DFT results

Within r2SCAN+rVV10, the etch step HCl(g) → Cl (on 1 Y) + H (on 1 O) (HCl splitting its H-Cl bond, starting over Y and O) on hydroxylated bixbyite Y2O3(111), with 3.1 bridging OH per nm² (1.94 nm² cell) is found to have a ΔZPE of reaction (separated reactants → product) of 0.14 eV.

Within r2SCAN+rVV10, the reaction OH* + H* → H2O(g) (recombinative desorption) at an adatom and the nearest rest atom (N-H and Al-OH) on AlN(0001)-2x2 (N adatoms, otherwise H-covered) (1.00 nm² cell) (remark: other bonds change too) is found to have a zero-point vibrational energy (ZPVE) correction to the reaction energy for forming the separated products of -0.07 eV.

The reaction Ga-O + H2S → Ga-SH + H-O of one molecule with one Ga-O bond in amorphous Ga2O3 (at one 1.88 Å bond picked as typical, with the attacked Ga bonded to 4 O, and the leaving O to 3 Ga at angles of 123° and 136° to the bond) was studied in r2SCAN+rVV10 (remark: a learned potential made the glass; other bonds change too; the molecule falls apart with no barrier; includes a lasting rearrangement of the glass), where its zero-point energy correction to the reaction energy (relative to the free gas and the empty glass) equals 0.20 eV.

Within r2SCAN+rVV10, the reaction B-C + CH3OH → B-OCH3 + H-C of one molecule with one B-C bond in amorphous SiBCN with 8 at.% H (Si28B24N54C8H10 model) (at one 1.42 Å bond picked for a low product, with the attacked B bonded to 1 N and 1 C, and the leaving C to 1 B and 2 Si at angles of 117° and 125° to the bond) (remark: the glass is a bond-switching model; this glass's gap and easiest reactions may be those of defects; the molecule splits at another bond first; the attacked bond doesn't fully break) is found to have a zero-point energy correction to the reaction energy (relative to the free gas and the empty glass) of 0.08 eV.

The etch step (*C)3Si• + SF4(g) → (*C)3SiF + SF3(g) (the dangling bond taking F from SF4) on hydrogen-terminated 4H-SiC(0001) with one Si-H bond per top-layer Si atom (0.98 nm² cell) was studied in r2SCAN+rVV10 (remark: a structure isn't fully relaxed; on the hexagonally stacked one of this polytype's two terraces), where its ZPE correction to the reaction energy (separated reactants → separated products) equals -0.03 eV.

Within r2SCAN+rVV10, the etch step (*O)(*Si)(*SiCl)SiCl + Cl(g) → Si-Cl-Si, with the radical bridging the two atoms whose bond has parted (Cl• breaking the Si-Si dimer bond; O inserted in one of its back bonds) on (2×1) Si(100) with Cl on every dimer atom, one each (1.18 nm² cell) (remark: its electronic state is in doubt; without the halogen atom's spin-orbit coupling) is found to have a ΔZPE of reaction (separated reactants → product) of 0.04 eV.

The etch step I(g) → I (on its neighbour Ge), with the surface's Ge-Ge (the named bond) parted, and Ge-H formed (the first reaction of I• near the Ge-Ge dimer bond of (*Ge)2(*GeH)GeI) on (2×1) Ge(100) with H on every dimer atom, one each (1.28 nm² cell) was studied in r2SCAN+rVV10 (remark: its electronic state is in doubt; without the halogen atom's spin-orbit coupling), where its ΔZPE of reaction (separated reactants → product) equals -0.05 eV.

The reaction Ru(EtCp)2 → C14H17Ru* + H* (dissociative adsorption) on bare Ir(111) (1.02 nm² cell) was studied in r2SCAN+rVV10 (remark: other bonds change too; the product has a lower form), where its ΔZPE of reaction (separated reactants → product) equals -0.16 eV.

The reaction Hf-O + HCl → Hf-Cl + H-O of one molecule with one Hf-O bond in glassy Hf2Si2O5N2 (at one 1.97 Å bond picked as typical, with the attacked Hf bonded to 4 O and 2 N, and the leaving O to 2 Hf at an angle of 132° to the bond) was studied in r2SCAN+rVV10 (remark: a learned potential made the glass; other bonds change too; the molecule falls apart with no barrier; the attacked bond doesn't fully break), where its zero-point energy correction to the reaction energy (relative to the free gas and the empty glass) equals 0.15 eV.

The etch step (*C)3CH + Br(g) → (*C)3C• + HBr(g) (Br• taking H) on diamond(111), with one H on each top C atom (0.88 nm² cell) was studied in r2SCAN+rVV10 (remark: without the halogen atom's spin-orbit coupling), where its ZPE correction to the reaction energy (separated reactants → separated products) equals -0.18 eV.

The reaction La-O + NH3 → La-NH2 + H-O of one molecule with one La-O bond in glassy La2Si2O7 (at one 2.16 Å bond picked for a low transition state and for a low product, with the attacked La bonded to 6 O, and the leaving O to 3 La at angles of 127° and 138° to the bond) was studied in r2SCAN+rVV10 (remark: a learned potential made the glass; other bonds change too; the attacked bond doesn't fully break), where its zero-point energy correction to the reaction energy (relative to the free gas and the empty glass) equals 0.05 eV.

Within r2SCAN+rVV10, the reaction Si-N + H2 → Si-H + H-N of one molecule with one Si-N bond in glassy Si4O5N2 (at one 1.73 Å bond picked as typical, with the attacked Si bonded to 2 O and 2 N, and the leaving N to 3 Si at angles of 131° and 131° to the bond) (remark: a learned potential made the glass; the attacked bond doesn't fully break) is found to have a zero-point energy correction to the reaction energy (relative to the free gas and the empty glass) of 0.28 eV.

Within r2SCAN+rVV10, the ligand transfer F* + Al(CH3)3 → CH3* + AlF(CH3)2, which hands CH3 to a top La atom (originally bonded to 9 F; already with 1 CH3 in place of as many F) on LaF3(0001) facet (1.33 nm² cell) (remark: the ligand ends on another atom) is found to have a ZPE correction to the reaction energy (separated reactants → separated products) of 0.00 eV.

Within r2SCAN+rVV10, the reaction Se-Se + HBr → Se-Br + H-Se of one molecule with one Se-Se bond in glassy GeSe2 (at one 2.34 Å bond picked as typical, with the attacked Se bonded to 1 Se and 1 Ge, and the leaving Se to 1 Se and 1 Ge at an angle of 102° to the bond) (remark: a learned potential made the glass; the attacked bond doesn't fully break) is found to have a zero-point energy correction to the reaction energy (relative to the free gas and the empty glass) of 0.05 eV.

The reaction O-H* + GeCl4 → O-GeCl3* + HCl (first ligand exchange) on hydroxylated monoclinic HfO2(-111), with 2.3 terminal OH and 2.3 bridging OH per nm² (1.31 nm² cell) was studied in r2SCAN+rVV10 (remark: other bonds change too), where its ZPE correction to the reaction energy from separated reactants to separated products equals -0.10 eV.

The etch step (*N)2SiF2 + HCl(g) + NH3(g) → (*N)SiClF2 + *NH + NH3(g) (HCl breaking the Si-N back bond, with NH3 as the proton's relay; once the site has reacted with 1 HF; the site also has a dative bond to *NH2) on β-Si3N4(0001) with 6.0 × 10¹⁴ NH2/cm² and 6.0 × 10¹⁴ NH/cm² (1.50 nm² cell) was studied in r2SCAN+rVV10 (remark: other bonds change too), where its ZPE correction to the reaction energy (separated reactants → separated products) equals 0.12 eV.

The reaction Se-Se + HF → Se-F + H-Se of one molecule with one Se-Se bond in glassy As2Se3 (at one 2.35 Å bond picked for a low transition state, with the attacked Se bonded to 1 Se and 1 As, and the leaving Se to 1 Se and 1 As at an angle of 92° to the bond) was studied in r2SCAN+rVV10 (remark: a learned potential made the glass; the attacked bond doesn't fully break), where its zero-point energy correction to the reaction energy (relative to the free gas and the empty glass) equals -0.01 eV.

The etch step *AlF + *O + HF(g) + H2O(g) → *AlF-F + *O-H + H2O(g), where F is shared with Al (HF splitting its H-F bond over AlF and O, with H2O as the proton's relay) on fluorinated α-Al2O3(1-102) with 8.2 terminal F and 8.2 μ-F per nm² (at a site with one Al that starts bonded to O at 1.83, O at 1.85, O at 1.88, O at 1.94, O at 2.00 and F at 1.93 Å, 1.22 nm² cell) was studied in r2SCAN+rVV10 (remark: other bonds change too; the surface is metastable, as it has a lower form), where its ZPE correction to the reaction energy (separated reactants → separated products) equals 0.13 eV.

Within r2SCAN+rVV10, the reaction OH* + NH3 → NH2* + H2O (surface group's replacement) on hexagonal wurtzite ZnO(0001) surface hydroxylated with 5.6 bridge-bonded OH per nm² (1.08 nm² cell) (remark: the polar slab has an unscreened field; the product isn't quite the equation's) is found to have a ZPE correction to the reaction energy, separated reactants → separated products of -0.01 eV.

Within r2SCAN+rVV10, the etch step (*Ge)(*GeH)(*Si)SiH + Cl2(g) → (*Ge)(*GeH)SiHCl + *SiCl (Cl2 breaking the Si-Si back bond) on Si0.5Ge0.5(100)-(2×1):H (one H per dimer atom) (at the Si that starts bonded to H at 1.49, Si at 2.36, Ge at 2.40 and Ge at 2.45 Å, whose 2.36 Å bond breaks, 1.22 nm² cell) (remark: one random arrangement of the alloy) is found to have a ΔZPE of reaction, from isolated reactants to product of 0.05 eV.

Within r2SCAN+rVV10, the reaction O-Mg(C5H5)* + N2H4 → O-Mg(NHNH2)* + CpH (co-reactant's ligand exchange; following O-H* + MgCp2 → O-Mg(C5H5)* + CpH; the grafted Mg is bonded to one O and one OH of the surface) on α-cristobalite SiO2(101) with a single-silanol density of 4.9 nm⁻² (1.63 nm² cell) (remark: other bonds change too) is found to have a ZPE correction to the reaction energy from separated reactants to separated products of 0.09 eV.

The ligand transfer F* + SnCl2 → Cl* + SnFCl, which hands Cl to a top Li atom (originally bonded to 5 F) on LiF(100) (1.18 nm² cell) was studied in r2SCAN+rVV10 (remark: the product has a lower form), where its ZPE correction to the reaction energy (separated reactants → separated products) equals 0.02 eV.

The etch step *PdBr + *Br → PdBr2(g) (the Pd is an adatom, and takes Br from the terrace) on Pd(111) with 3.8 Br/nm² on the terrace (1.05 nm² cell) was studied in r2SCAN+rVV10 (remark: r2SCAN+rVV10's magnetism here may be an artefact; the open-shell product is less sure), where its zero-point energy correction to the reaction energy, products separated equals -0.02 eV.

Within r2SCAN+rVV10, the reaction In-O + NH3 → In-NH2 + H-O of one molecule with one In-O bond in amorphous InGaZnO4 (at one 2.19 Å bond picked as typical, with the attacked In bonded to 6 O, and the leaving O to 4 In at angles of 108°, 112° and 139° to the bond) (remark: a learned potential made the glass; other bonds change too; the attacked bond doesn't fully break) is found to have a zero-point energy correction to the reaction energy (relative to the free gas and the empty glass) of 0.14 eV.

The reaction Zn-O + HCl → Zn-Cl + H-O of one molecule with one Zn-O bond in amorphous Zn2SiO4 (at one 3.36 Å bond picked for a low transition state, with the attacked Zn bonded to 3 O, and the leaving O to 1 Si and 2 Zn at angles of 64°, 113° and 139° to the bond) was studied in r2SCAN+rVV10 (remark: a learned potential made the glass; other bonds change too; the molecule falls apart with no barrier; the attacked bond doesn't fully break; counted from a lower form of the glass), where its zero-point energy correction to the reaction energy (relative to the free gas and the empty glass) equals 0.12 eV.

The etch step *AsH + HBr(g) → Br (on 1 Ga) + *AsH-H (HBr splitting its H-Br bond; once the site has reacted with 1 HBr) on clean GaAs(110) surface (1.35 nm² cell) was studied in r2SCAN+rVV10, where its ΔZPE of reaction, from isolated reactants to product equals 0.05 eV.

Within r2SCAN+rVV10, the reaction NH2(g) + H* → NH3(g) (abstraction by a radical) at a surface N adatom on GaN (0001) growth surface, 2×2, with N adatoms and H surface coverage (1.05 nm² cell) is found to have a ZPE correction to the reaction energy, separated reactants → separated products of 0.10 eV.

Within r2SCAN+rVV10, the etch step CCl4(g) → CCl (on 4 Ni) + 3 Cl (each on 4 Ni) (CCl4 breaking its C-Cl bond) on Ni (100) surface, no adsorbates (0.96 nm² cell) is found to have a ΔZPE of reaction (separated reactants → product) of -0.03 eV.